| Formula | Space group | System | Method | Remark | Result |
|---|---|---|---|---|---|
| ScMnAsO | P4/nmm | (001)-plane biaxial strain: +0.5% | DFT (r2SCAN) | - | magnetization M 1.0 μ_B/atom |
| Ag4Zr2Se3S3 | Cm | - | DFT-PBEsol | - | directional harmonic mean hole mass ⟨1/m_h*⟩⁻¹ 0.528 m0 |
| Ta2VC2Si | I4mm | - | HISS | - | calculated VBM–CBM gap 0.0 eV |
| Ge2PN3 | P21 | - | SCAN+rVV10 | - | directional harmonic mean hole mass ⟨1/m_h*⟩⁻¹ 0.530 m0 |
| MgHgCdS3 (magnesium mercury cadmium sulfide) | Imm2 | - | DFT (r2SCAN) | - | static ε_r 11 |
| Na2ThPbSeS3 | Pm | - | hybrid DFT (HSE06) | without LO-TO splitting | highest-frequency Γ mode without LO–TO splitting 279 1/cm |
| Ag2PS3 | Imm2 | - | DFT-PBEsol | - | bulk modulus B_0 64 GPa |
| Cd4Te3S | P-43m | - | DFT (r2SCAN) | - | mass per unit volume 5.510 g/cm3; average nearest-neighbor distance 2.684 angstrom; lattice parameter a 6.387 angstrom; mean nearest-neighbour (NN) distance of tellurium for a coordination number of 4 2.826 angstrom; mean nearest-neighbour (NN) distance of sulfur for a coordination number of 4 2.598 angstrom |
| Ta4N3 (tantalum nitride) | I4/mmm | uniaxial strain ε = +0.8% along [001] | DFT-PBEsol | - | lowest q = 0 optical phonon frequency ν_opt (minus sign if imaginary) 55.82 1/cm |
| AgCuZnGeTe4 | I-4 | - | DFT-PBEsol | - | bulk modulus B_0 52 GPa |
| intermetallic NiAg2Zn3 | P4/mmm | - | r2SCAN+SOC | - | volume 14 Å3/atom |
| WTiMo2C4 (tungsten titanium molybdenum carbide) | Pmm2 | - | DFT-PBEsol | - | volume 10 Å3/atom |
| GeTiO4 | Cc | - | HLE16 | - | calculated minimum direct band gap 3.877 eV |
| Hf2WTiSi4 (hafnium tungsten titanium silicide) | Pmm2 | - | DFT (r2SCAN) | - | D(E) averaged from about 0.2 eV below to about 0.2 eV above E_F 0.525 states/eV per atom |
| intermetallic Pt2CuAl | P4/mmm | - | LAK | - | volume 14 Å3/atom |
| intermetallic Zr2AgIn | P4/mmm | - | PET-MAD-S 1.6 (machine-learned potential) | - | elastic modulus C44 64.86 GPa; VRH Poisson's ratio 0.336; longitudinal wave velocity of the polycrystalline aggregate 4.166 km/s; polycrystalline transverse sound velocity 2.069 km/s; θ_D from elastic constants 251.4 K |